Computed values

Q: What does vdW-DF3-opt2 give for a Ca₆SeTe₅(010) slab (#12) (slab thickness = 19.8 Å)?
A: The ionisation energy is 4.63 eV.